crystal & space group & system & method & remark & result \\
\hline
low-density a-InGaZnO$_{4}$ (ρ = 5.24 g/cm³) & - & metal with a share of the trapped electrons at an O vacancy holding one H (charge -1; with two electrons trapped on metals) & HSE06 ΔSCF on r²SCAN geometries & not checked against measurements; a learned potential made the glass; without the cell's charged background, about 0.2 eV higher per unit of positive charge; some sites may ionize in a larger cell; some sites include a lasting rearrangement of the glass; most sites are probably less stable than at charge +1 & average In 3d chemical shift at 28 indium sites from the mean indium binding energy in the defect-free film -0.50 eV; lowest shift in In 3d core-electron binding energy (ΔCEBE) among 28 indium sites, measured from the indium mean in the defect-free film -1.45 eV; XPS binding-energy shift of In 3d from the indium average in the defect-free film (highest value among 28 sites where the probed atom is In) 0.48 eV; average In 3d chemical shift for indium bonded to 4 O (12 sites, relative to the mean indium binding energy in the defect-free film) -0.65 eV \\
Mo & Im-3m & randomly placed Cr atoms on Mo sites, 6.0 per 100 lattice sites, begun with parallel moments, atoms at rest, averaged over directions & PBEsol + Kubo-Greenwood & the extrapolation to zero broadening is over 20% unsure & ρ$_{0}$↑ (↑ = spin parallel to the starting moments) 2.1 μΩ cm; spin-resolved residual resistivity for spin opposite to the starting magnetization 2.1 μΩ cm \\
alpha-Al$_{2}$O$_{3}$ & R$\bar{3}$c & Pt incorporated on the Al sublattice, charge 0, spin 1/2, about C1 symmetry, nucleus: Pt with 6 O at 2.00 to 2.19 Å, part of the defect and with the most spin & DFT-HSE06 & transition-metal guests' couplings missed their lab check; much of the isotropic part may be the PAW potential's error; the orbital term is left out, and may be large & smallest-magnitude principal value of the ¹⁹⁵Pt hyperfine tensor -81.7 MHz; platinum-195 hyperfine interaction principal value of second-largest magnitude -876 MHz; largest-magnitude principal ¹⁹⁵Pt HFCC -895 MHz; ¹⁹⁵Pt isotropic hyperfine coupling, core-polarization part -1315 MHz \\
adsorbate-free Ru(0001) surface & - & ordered monolayer of the sulfonic acid C10H5F17O3S (R-SO3H → RSO3* + ½ H2, R = 1H,1H,2H,2H-perfluorodecyl), packing density 2.65 molecules/nm², 1 per supercell & optB88-vdW on rev-vdW-DF2 geometries & not checked against measurements; noisy by about 0.05 eV & WF of the uncoated surface 5.33 eV \\